Calculated properties

## Ca2Au7Zn2 (C2/m)
r2SCAN meta-GGA results
450 nm reflectance: 59 %
550 nm reflectance: 73 %
633 nm reflectance: 74 %
650 nm reflectance: 75 %

## Ca5CuAg4 (P4/mmm)
r2SCAN meta-GGA results
450 nm reflectance: 47 %
550 nm reflectance: 67 %
633 nm reflectance: 69 %
650 nm reflectance: 67 %

## LaCo2Al9 (P6/mmm)
r2SCAN meta-GGA results
450 nm reflectance: 51 %
550 nm reflectance: 60 %
633 nm reflectance: 62 %
650 nm reflectance: 62 %

## Ag5BiSe6 (C2/m)
r2SCAN meta-GGA results
450 nm reflectance: 36 %
550 nm reflectance: 30 %
633 nm reflectance: 48 %
650 nm reflectance: 51 %

## Nb2Au (I4/mmm)
r2SCAN meta-GGA results
450 nm reflectance: 56 %
550 nm reflectance: 60 %
633 nm reflectance: 62 %
650 nm reflectance: 62 %

## CaYRh2 (P4/mmm)
r2SCAN meta-GGA results
450 nm reflectance: 38 %
550 nm reflectance: 49 %
633 nm reflectance: 57 %
650 nm reflectance: 59 %

## RhGe2Te2Se2 (C2/m)
r2SCAN+rVV10 results
450 nm reflectance: 42 %
550 nm reflectance: 44 %
633 nm reflectance: 47 %
650 nm reflectance: 46 %

## Ba5Pd6 (Cmmm)
r2SCAN meta-GGA results
450 nm reflectance: 40 %
550 nm reflectance: 41 %
633 nm reflectance: 42 %
650 nm reflectance: 42 %